Simulation summary

crystal & space group & case & theory & remark & result \\
\hline
kyanite-type Al$_2$GeO$_5$ & P$\bar{1}$, no. 2 & - & r²SCAN & - & E$_f$ -2.8 eV per atom \\
trigonal MgAs$_2$O$_6$ & P$\bar{3}$1m, no. 162 & - & r2SCAN, at 300 K with vibrations & - & vibrationally corrected r²SCAN volume at 300 K 10.09 Å³/atom \\
CaCu2Si & P63/mmc & - & r²SCAN & - & crystallographic density D$_x$ 4.58 g/cm^3; formation energy with respect to competing phases -4 meV atom⁻¹; cohesive energy of the solid 3.98 eV per atom; density of states at the Fermi energy 0.30 per eV per atom \\
tetragonal MgCu$_2$GeTe$_4$ & I$\bar{4}$2m, no. 121 & - & r2SCAN+rVV10 & - & lattice thermal conductivity along the a axis at 300 K from the Boltzmann transport equation with r2SCAN 6.68 W/mK; component of the lattice thermal conductivity tensor along b at 300 K (DFT-r2SCAN, BTE) 6.68 W/mK; c-axis phonon thermal conductivity κ$_{ph}$ at T = 300 K (Boltzmann transport equation, r²SCAN meta-GGA) 5.22 W/mK; phonon mean free path at 50% cumulative lattice thermal conductivity at 300 K (BTE, r2SCAN) 93.8 nm; lattice contribution to the thermal conductivity at 300 K (directional average, single isotope per element, r2SCAN + BTE) 6.31 W/mK; four-phonon (4ph) share of scattering among the phonons responsible for heat transport at 300 K from the Peierls–Boltzmann equation in r2SCAN 18.0 % \\
rhombohedral V$_2$ScAgTe$_4$ & R3m, no. 160 & - & r²SCAN & - & G 20 GPa; Young's modulus 55 GPa \\
CeV4O12 & Pbcn & - & r²SCAN & - & G 19 GPa; Young's modulus 44 GPa \\
hexagonal AlMg$_2$Ca$_2$ON$_3$ & P6$_3$mc, no. 186 & temperature: 300, grain: 20 & Boltzmann equation in PET-MAD, on a structure that the potential relaxed and DFT didn't & - & κ$_l$,avg (grain size 20 nm, 300 K, MLIP-BTE) 3.83 W/mK \\
rhombohedral Pt$_2$KO$_3$(0001) & R$\bar{3}$m, no. 166 & - & r2SCAN+rVV10 & - & ionisation energy 1.3 eV \\
orthorhombic AlGa$_4$InN$_6$ & Pmm2, no. 25 & - & r²SCAN & - & mean atomic volume 12 Å³/atom \\
orthorhombic Hf$_3$GeN(130) & Cmcm, no. 63 & - & r²SCAN & - & WF 3.9 eV \\
cubic GaIr$_2$Sc & Fm$\bar{3}$m, no. 225 & - & r2SCAN+rVV10 & - & mean atomic volume 15 Å³/atom \\
tetragonal Li$_2$B$_4$O$_7$ & I4$_1$cd, no. 110 & - & r²SCAN & - & bulk elastic modulus 41 GPa \\
rhombohedral TlNaCl$_2$ & R$\bar{3}$m, no. 166 & - & r2SCAN+rVV10 & - & E$_f$ -1.6 eV per atom \\
trigonal Sn$_3$Ca$_2$BaTe$_3$O$_{18}$ & P312, no. 149 & - & HSE & - & computed bandgap energy 4.6 eV \\
rhombohedral ordered Ga$_{1.5}$Al$_{0.5}$O$_3$ & R3, no. 146 & - & r²SCAN & - & bulk elastic modulus 240 GPa \\
tetragonal YTlS$_4$(001) & I4/mcm, no. 140 & - & r2SCAN+rVV10 & - & ionisation energy 3.8 eV \\
monoclinic TaOCl$_2$ & C2/m, no. 12 & - & HSE & - & computed minimum vertical gap between the valence and conduction bands 1.91 eV \\
monoclinic Sc$_6$SiS$_5$(10$\bar{1}$) & C2/m, no. 12 & - & r²SCAN & - & surface energy 0.7 J/m2 \\
tetragonal ordered Cd$_{0.5}$Zn$_{0.5}$I$_2$ & I$\bar{4}$, no. 82 & - & r2SCANh & - & E$_f$ -0.8 eV per atom \\
Cs2CaH4 & I4/mmm & - & HSE & - & magnetic moment per atom 0.0 μB/atom \\
orthorhombic ordered In$_{0.5}$Ga$_{0.5}$S & Pmn2$_1$, no. 31 & - & r2SCAN+rVV10 & - & crystallographic density D$_x$ 4.70 g/cm^3; formation energy with respect to competing phases 47 meV atom⁻¹; cohesive energy of the solid 3.65 eV per atom \\
sillimanite (Al$_2$SiO$_5$) & - & - & r²SCAN & - & energy liberated by reaction with solid H2O 0.29 eV per molecule; first-step gravimetric water uptake from ice, relative to the starting solid 11.1 % \\
AgAs2 & Pca21 & - & HSE & - & E$_f$ 0.0 eV per atom \\
orthorhombic TcW$_4$TaS$_{12}$ & Pmmn, no. 59 & - & r2SCAN with independent particles and HSE06's gap & - & polarization-dependent absorption edge shift 0.40 eV; ε$_∞$ (IPA) 11.89; maximum theoretical power conversion efficiency (PCE) of a solar absorber layer 500 nm thick 18.3 %; optical absorption coefficient α at 589 nm 5.09 per μm \\
tetragonal AlRuRe(100) & P4mm, no. 99 & - & GGA-PBEsol & - & WF 4.1 eV \\
tetragonal MoO$_3$ & I4/m, no. 87 & - & r2SCAN+U & - & G 46 GPa; Young's modulus 114 GPa \\
monoclinic MgGeSe$_3$ & C2/m, no. 12 & - & r²SCAN & - & magnetic moment per atom 0.0 μB/atom \\
hexagonal ordered Hf$_{0.5}$Ti$_{0.5}$B$_2$ & P6/mmm, no. 191 & spin-orbit: if heavy & the bands' velocities (r2SCAN, with PBEsol's spin-orbit correction) & - & ħω_p (r²SCAN) 4.06 eV \\
rhombohedral WHf$_6$O$_6$N$_6$ & R$\bar{3}$, no. 148 & - & HSE & - & computed bandgap energy 2.7 eV \\
orthorhombic ZrMg$_6$S$_8$ & Cmmm, no. 65 & - & HSE & - & highest Γ-point phonon frequency without LO–TO splitting (HSE06) 364 cm⁻¹; IR intensity of the strongest mode (HSE06) 2606 km/mol per formula unit; summed intensity of all IR-active modes per unit volume with the HSE06 hybrid functional 34.12 km/mol per Å³; relative contribution of the most intense peak to the total infrared intensity at the HSE06 level 27 %; position of the strongest IR peak (HSE06) 240 cm⁻¹ \\
trigonal Zn$_3$CuLuCaAs$_4$ & P3m1, no. 156 & temperature: 900, bands: hse06, carriers: electrons, doping: 19 & strained cells' levels (r2SCAN, without spin-orbit coupling) & - & electron DP constant 3.7 eV \\
tetragonal RuLaCa & P4/mmm, no. 123 & - & r²SCAN & the magnetic order is undecided & magnetic moment per atom 0.1 μB/atom \\